Calculated properties

[DFT-LDA] URu4B [P6/mmm]: magnetic moment = 0.1 μ_B/atom
[DFT (PBEsol)] Cu2CoSe3 [Pmmn]: reflectivity at 589 nm = 52.28 %, refractive index at 589 nm = 2.004, k at 589 nm = 2.788, refractive index at 193 nm = 1.643, k at 193 nm = 1.600
[PBEsol+DMFT] triiron aluminide [I4/mmm, #139], -3% (001) biaxial strain: maximum dynamically screened moment of a d shell in the paramagnetic state = 2.133 μB, highest instantaneous on-site magnetic moment of the d electrons = 2.485 μB
[hybrid DFT (HSE06)] BaNiIrSi2 [I-4m2, #119], constrained to the BaPtIrSi2 lattice: electronic DOS in a window of about ±0.2 eV centered on the Fermi energy = 0.347 states/eV per atom
[DFT (PBEsol)] NaLiCuF6 [P-31m, #162]: crystallographic density Dx = 3.137 g cm⁻³, mean nearest-neighbor separation = 1.981 Å, length of lattice vector a = 4.950 Å, cell parameter along the c axis = 10.35 Å
[r²SCAN+D3(BJ)] W4Se5S3 [Cm, #8], [010] axis strained uniaxially by +0.75%: first-shell S bond distance (max.) = 2.414 Å, mean ε_trans = -0.135 %
[hybrid DFT (HSE06)] LaMnSbO6 [P312, #149] (remark: doubtful): electron effective mass m* = 1.81 m0
[DFT-LDA] PdGa2F8 [C2/m, #12] (remark: doubtful: it includes the strain energy of another functional's geometry): formation energy = -2.2 eV/atom
[DFT (PBEsol)] V2InGe [P4/mmm, #123]: crystallographic density Dx = 7.667 g cm⁻³, mean nearest-neighbor separation = 2.523 Å, length of lattice vector a = 3.249 Å, cell parameter along the c axis = 5.938 Å, average distance from the V site to its 12 nearest neighbors = 2.837 Å
[HSE06+D3(BJ)] C6H5N3OS [P21, #4], at a pressure of 2 GPa: computed energy band gap = 3.4 eV
[DFT (PBEsol)] V4Ru4Zn3Cu [I4mm, #107]: computed energy band gap = 0.0 eV
[DFT (r2SCAN)] Al3GaN3P [Pm, #6]: length of lattice vector a = 5.363 Å, cell parameter along the b axis = 3.297 Å, cell parameter along the c axis = 5.738 Å, crystallographic density Dx = 3.661 g cm⁻³, mean nearest-neighbor separation = 1.957 Å